First-principles data

Zr2As (#139), 8 GPa / r2SCAN / density of states within about 0.2 eV of the Fermi energy 0.528 states/eV per atom